First-principles data

AgCuS$_{2}$Tl$_{2}$ [P2$_{1}$/c, #14] by r²SCAN → calculated band gap 0.64 eV
Br$_{4}$CuIMg$_{2}$ [P2$_{1}$/m, #11] by r2SCAN+rVV10 → volume 26.7 Å³/atom
Ba$_{2}$Ca$_{2}$Sb$_{2}$Te [P2$_{1}$2$_{1}$2$_{1}$, #19] by r2SCAN+rVV10 → volume 36.0 Å³/atom
ScSn4 [Cmcm] by GGA-PBEsol → magnetic moment 0.00 μB/atom
BaCu$_{3}$S$_{2}$Te [Ama2, #40] by r²SCAN → magnetic moment 0.00 μB/atom
CHf$_{3}$N$_{2}$ [P$\bar{3}$m1, #164] by r2SCAN, for the best-conducting or the mean polarisation (remark: above a zero of ε1 at 2.66 eV that is too damped to count) → energy of the lowest plasmon for the best-conducting or the mean polarisation 19.19 eV
InSn2Cl5 [C2/m] by r2SCAN+rVV10 → formation energy -1.11 eV/atom
BCN [Imm2, #44] by r2SCAN+rVV10 → volume 9.3 Å³/atom